DFT results

1. Hf5Fe4Pd [P4/mmm], (101) surface, 9.1 Å film: HSE06 hybrid DFT DOS near EF (about ±0.2 eV) 0.386 states/eV per atom
2. W2MoN3 [P-6m2, #187], neutral point defect N_i, 24-atom supercell, elemental reference states: GGA-PBEsol energy of formation 2.68 eV
3. Cd4Hg3S5Se2 [Cm], Sb substituting for Se (next to 3 Cd and 1 Hg), 1 in 6: DFT-LDA (remark: doubtful: it includes the strain energy of another functional's geometry) substitution energy 1.90 eV
4. Ga6As5Sb [Cm, #8]: GGA-PBEsol mean atomic volume 23.9 A^3/atom
5. Na2ZrTeO6(11-20) surface [R-3, #148], d_slab = 8.3 Å: HSE06 hybrid DFT CBM depth below vacuum 3.84 eV
6. TiRhSi [Pnma, #62]: PET-OMat-S (machine-learned potential) compression modulus 181 GPa
7. In4GaAl2N7 [Cm, #8], neutral point defect v_In (site 4 of 4), 28-atom supercell, elemental reference states: SevenNet-l3i5 (machine-learned potential) energy of formation 6.02 eV
8. InTe-II: AM05 (remark: doubtful: the k-mesh, or the interpolation on it, may be too coarse) DOS near EF (about ±0.4 eV) 0.459 states/eV per atom
9. TiNiSi [P-62m, #189]: SevenNet-0 (machine-learned potential) compression modulus 179 GPa
10. ZrRuIn, (010) film, film thickness ca. 12 Å, Miller indices {001} in the underlying tetragonal lattice, Zn substitution at the outermost In positions: r2SCAN meta-GGA DOS near EF (about ±0.2 eV) 0.673 states/eV per atom
11. LiBaGaP2(100) surface [C2/m, #12], d_slab = 10.8 Å: DFT-LDA ionization potential 3.51 eV
12. AgInGa5 [P4/mmm, #123], point defect Pd_Ag, substitution level 1/8: optB88-vdW DOS near EF (about ±0.4 eV) 0.384 states/eV per atom